r2SCAN gives an In atom (bonded to 5 O; 3.94 Å from the defect) at interstitial H (charge -1; as a hydroxyl; nearest metals Zn at 2.5 Å, In at 2.7 Å, Zn at 2.7 Å, In at 3.0 Å and Ga at 3.1 Å) in amorphous multicomponent oxide with In, Ga and Zn cations in a mole ratio of 2:2:1 (remark: such values missed their lab check, which had only other elements; a learned potential made the glass; metals trap two of the electrons, and in HSE06 such forms are almost never as stable as charge +1; the sign means little, as η is near 1) a quadrupole coupling C_Q of ¹¹⁵In of 209 MHz and a field-gradient asymmetry η of 0.94.
HSE06-D3(BJ)//r²SCAN+rVV10 with a CCSD(T) cluster correction gives the reaction SnCl2(g) + H* → SnHCl2* (insertion in a surface bond) at a surface Si atom on H-passivated Si(110) (1.25 nm² cell) (remark: not checked against measurements) an activation barrier (from the adsorbed state) of 1.76 eV, a transition-state energy (relative to the separated reactants) of 1.13 eV, a reverse barrier of 1.62 eV and an overall barrier (largest rise from any state to a later one) of 1.76 eV.
HSE06 on r²SCAN+rVV10 geometries predicts that HfO$_{2}$ + 12.5 at.% Gd (cation basis), orthorhombic Pbca, antipolar, with 3.12% of O sites empty to balance the dopant charge (stress-free, one quasi-random Hf28Gd4O62 cell) (remark: not checked against measurements; 4f levels left out) has a computed band gap (counting any defect levels) of 5.41 eV.
ωB97M-V/C-PCM//B3LYP-D4 gives the aqueous cleavage of the Si-N bond of Si(NHSiH3)2(OH)-NHSiH3 (a cluster model of silicon nitride) by two HF (3 further explicit waters, etchant at 1 mol/L, its parts already together, associative path) (remark: this method missed its lab check; the change with temperature is unreliable; ωB97M-V's Si-N barriers are far below those from measured etch rates) a log10 of the Eyring rate per bond in s⁻¹ (80 °C, 1 mol/L of preassociated etchant) of 5.1.
RPBE//PBE0-D3(BJ) gives the gas-phase reaction CH3N(CH3)CH2CH2NCH2 → CH3N(CH3)CHCH2 + CH2NH (remark: not checked against measurements) a reaction enthalpy at 298 K of 19.9 kJ/mol.
r²SCAN with a full core hole predicts that an O atom (neighbours Ga at 1.87 Å (which has 4 O), Ga at 1.90 Å (4 O), In at 2.13 Å (5 O); 2.42 Å from the defect) at an O vacancy (charge +2; the missing O was bonded to 3 In and 1 Ga; nearest metals In at 2.2 Å, Ga at 2.4 Å, In at 2.4 Å, In at 2.6 Å and Ga at 3.4 Å) in amorphous InGaZnO4 (remark: such values missed their lab check; a learned potential made the glass) has a shift of the onset of the O K-edge absorption (relative to the same atom without the defect) of 0.16 eV and a shift of the centroid of the O K-edge absorption (relative to the same atom without the defect) of -0.35 eV.
dielectric-dependent range-separated hybrid r²SCAN predicts that the O_S–V_S complex with the vacancy across the layer in free-standing monolayer 2H-MoS$_{2}$ (remark: such values missed their lab check) has a transition level above valence band (+1/0) of 0.33 eV, a transition level below conduction band (+1/0) of 2.43 eV, a transition level relative to the vacuum level (+1/0) of -6.33 eV, a transition level above valence band (0/-1) of 2.08 eV, a transition level below conduction band (0/-1) of 0.68 eV and a transition level relative to the vacuum level (0/-1) of -4.58 eV.
LDA predicts that anatase TiO$_{2}$ co-doped with 1 Ca on Ti and 2 F on O sites per 8 formula units (lowest arrangement found, stress-free) (remark: the same calculation in r2SCAN+rVV10 missed its lab check; these methods wrongly put other TiO2 phases below rutile) has an energy relative to the rutile phase of -37.5 meV per formula unit.
rev-vdW-DF2 predicts that the decomposition of surface-bound CHCHCHC to surface-bound CCHCHC and hydrogen adatom on Mo(110) (remark: this method missed its lab check) has an activation barrier from the adsorbed reactant of 0.65 eV.
RPBE predicts that magnesium atom in place of aluminum at the Σ5 [001](210) symmetric tilt grain boundary in L12 Al$_{3}$Sc (one solute atom per 1.12 nm²) (remark: not checked against measurements) has a Rice-Wang change in the work of separation per solute atom (negative if embrittling) (solute at its most stable site on either fracture surface) of -0.34 eV.
scalar-relativistic LDA gives the indium–mercury neutral-atom pair in isolation (lowest electronic state found, relative to the separate atoms) (remark: not checked against measurements) an interaction energy (1.5 Å apart) of 38.54 eV, an interaction energy (1.6 Å apart) of 24.87 eV, an interaction energy (1.8 Å apart) of 10.06 eV, an interaction energy (2 Å apart) of 3.689 eV, an interaction energy (2.2 Å apart) of 0.982 eV and an interaction energy (2.4 Å apart) of -0.118 eV.
RPBE//rev-vdW-DF2 predicts that Cu(iPr-amd) adsorbed on Cu(111) (iPr-amd: N,N'-diisopropylacetamidinate) (remark: the same calculation in rev-vdW-DF2 missed its lab check on binding energies) has a harmonic free energy of adsorption at 10 Pa (200 °C) of 0.37 eV, a harmonic free energy of adsorption at 10 Pa (300 °C) of 0.68 eV and a harmonic free energy of adsorption at 10 Pa (400 °C) of 0.99 eV.